DFT results

r²SCAN+D3(BJ)-ATM run on LiH3NI (P21), neutral H vacancy (site 1 of 3), 24-atom cell finished: total magnetic moment per cell = 1 μB
PBEsol run on AgAlTe2 (I-42d), Cr substituting for Al, 1 in 10 finished: total magnetic moment per cell = 3 μB, largest on-site spin moment = 3.173 μB
r2SCAN run on Sr2HfTiO6 (C2/m, No. 12), vanadium atom occupying a titanium lattice site, sublattice concentration 1/4 finished: total magnetic moment per cell = 1 μB, largest on-site spin moment = 0.827 μB
r²SCAN+rVV10 run on PbGeI4 (C2/m, No. 12), aluminum atom occupying a lead lattice site (Al_Pb), with 25% aluminum finished: total magnetic moment per cell = 1 μB, largest on-site spin moment = 0.444 μB
TM run on NaCl-type MgSe, molybdenum atom occupying a magnesium lattice site (Mo_Mg), sublattice concentration 1/27 (remark: doubtful: the moment doesn't fit the electron count, so bands are partly filled on this k-mesh) finished: total magnetic moment per cell = 2.749 μB, largest on-site spin moment = 2.140 μB
LDA run on Ta2O5 (Pmmn, No. 59), aluminum atom occupying a tantalum lattice site (Al_Ta), with 25% aluminum finished: total magnetic moment per cell = 1.987 μB, largest on-site spin moment = 0.832 μB
r2SCAN run on InGaAl4As6 (Cm), neutral As vacancy (site 1 of 6), 36-atom cell finished: total magnetic moment per cell = 1 μB, largest on-site spin moment = 0.188 μB
vdW-DF-cx run on AgNCO (P21/m, No. 11), cobalt atom occupying a silver lattice site (Co_Ag), sublattice concentration 1/8 finished: total magnetic moment per cell = 2 μB, largest on-site spin moment = 1.887 μB
B3LYP run on Hf2S3Se (P3m1), V substituting for Hf (site 4 of 4), 1 in 12 finished: total magnetic moment per cell = 1 μB, largest on-site spin moment = 1.497 μB
TM run on NiTeO4 (P21/c, No. 14), sulfur atom occupying an oxygen lattice site (S_O) (next to 2 Ni and 1 Te), sublattice concentration 1/24 finished: total magnetic moment per cell = 0.001 μB, largest on-site spin moment = 1.614 μB
PBEsol run on CaZr2TeO8 (Cmmm), P substituting for O (next to 1 Ca, 1 O and 2 Zr), 6.25% P finished: total magnetic moment per cell = 1 μB, largest on-site spin moment = 0.533 μB
LDA run on GeS2 (P42/nmc, No. 137), bismuth atom occupying a sulfur lattice site (Bi_S), sublattice concentration 1/16 (remark: doubtful) finished: total magnetic moment per cell = 0.334 μB, largest on-site spin moment = 0.088 μB
HISS run on MnRhAsO (P4/nmm), neutral Rh vacancy, 32-atom cell finished: total magnetic moment per cell = 0.001 μB, largest on-site spin moment = 4.245 μB
r²SCAN+rVV10 run on Ca3RuO6 (R-3, No. 148), sulfur atom occupying an oxygen lattice site (S_O) (site 2 of 2), sublattice concentration 1/24 finished: total magnetic moment per cell = 8 μB, largest on-site spin moment = 1.446 μB
LDA+U run on CrAuF6 (R-3), Cd substituting for Cr, 1 in 4 finished: total magnetic moment per cell = 6 μB, largest on-site spin moment = 2.237 μB
r²SCAN+rVV10 run on BaSr2O (Fd-3m), Hf substituting for Sr, 1 in 16 (remark: doubtful: the moment doesn't fit the electron count, so bands are partly filled on this k-mesh) finished: total magnetic moment per cell = 0.909 μB, largest on-site spin moment = 0.662 μB
r2SCAN run on YMnAlS4 (Imma, No. 74), tin atom occupying an aluminum lattice site (Sn_Al), sublattice concentration 1/4 (remark: not the ground state; doubtful: the moment doesn't fit the electron count, so bands are partly filled on this k-mesh) finished: total magnetic moment per cell = 19.39 μB, largest on-site spin moment = 4.463 μB
BLYP run on Ga3Al4BN8 (Cm), neutral B interstitial, 48-atom cell finished: total magnetic moment per cell = 1 μB, largest on-site spin moment = 0.270 μB
PBEsol run on HfPtSi (Pnma, No. 62), manganese atom occupying a platinum lattice site (Mn_Pt), sublattice concentration 1/8 (remark: doubtful: the moment doesn't fit the electron count, so bands are partly filled on this k-mesh) finished: total magnetic moment per cell = 2.034 μB, largest on-site spin moment = 1.687 μB
HISS run on CuMn5S8 (F-43m), neutral Cu interstitial, 28-atom cell (remark: doubtful: the run may have ended in a false, metastable or unconverged electronic or spin state) finished: total magnetic moment per cell = 19 μB
TASK run on BeSe (P4/nmm, No. 129), neutral beryllium-site vacancy (V_Be), 64-atom host supercell (remark: doubtful: the moment doesn't fit the electron count, so bands are partly filled on this k-mesh) finished: total magnetic moment per cell = 1.336 μB, largest on-site spin moment = 0.187 μB
LDA run on ReCl2Br2 (Immm, No. 71), neutral native bromine interstitial (Br_i), 30-atom host supercell finished: total magnetic moment per cell = 1 μB, largest on-site spin moment = 0.735 μB
PBEsol run on delafossite YCuO2 (R-3m, No. 166), cadmium atom occupying a copper lattice site (Cd_Cu), sublattice concentration 1/7 (remark: doubtful) finished: total magnetic moment per cell = 0.482 μB, largest on-site spin moment = 0.057 μB
PBEsol run on delafossite LaCuO2 (R-3m, No. 166), cadmium atom occupying a lanthanum lattice site (Cd_La), sublattice concentration 1/8 finished: total magnetic moment per cell = 0.992 μB, largest on-site spin moment = 0.089 μB
r²SCAN+D3(BJ)-ATM run on alpha-Y2NCl3, oxygen atom occupying a chlorine lattice site (O_Cl) (3-fold site), sublattice concentration 1/12 finished: total magnetic moment per cell = 1 μB, largest on-site spin moment = 0.761 μB
r²SCAN+rVV10 run on La2Ni2O5 (C2/c), Se substituting for O (4-fold site), 1 in 20 finished: total magnetic moment per cell = 8 μB, largest on-site spin moment = 1.592 μB
HSE06 run on A-La2O3, germanium atom occupying an oxygen lattice site (Ge_O) (6-fold site), sublattice concentration 1/18 finished: total magnetic moment per cell = 2 μB, largest on-site spin moment = 0.676 μB
vdW-DF-cx+U run on Rb2AgFeF6 (Fm-3m, No. 225), mercury atom occupying a silver lattice site (Hg_Ag), sublattice concentration 1/4 (remark: not the ground state; doubtful) finished: total magnetic moment per cell = 19 μB
LDA+U run on Ac2CoSnO6 (C2/m, No. 12), aluminum atom occupying a cobalt lattice site (Al_Co), sublattice concentration 1/4 (remark: not the ground state) finished: total magnetic moment per cell = 8.001 μB, largest on-site spin moment = 2.716 μB
LDA run on CuMoO4-III, cadmium atom occupying a copper lattice site (Cd_Cu), sublattice concentration 1/4 (remark: not the ground state) finished: total magnetic moment per cell = 3 μB, largest on-site spin moment = 0.595 μB
PBEsol0 run on Sr4HfO6 (R-3c, No. 167), neutral hydrogen interstitial defect (H_i), 44-atom host supercell (remark: doubtful) finished: total magnetic moment per cell = 0.500 μB, largest on-site spin moment = 0.024 μB
MS0 run on La2TaNbO8 (C2, No. 5), neutral native tantalum interstitial (Ta_i), 24-atom host supercell finished: total magnetic moment per cell = 1 μB, largest on-site spin moment = 0.250 μB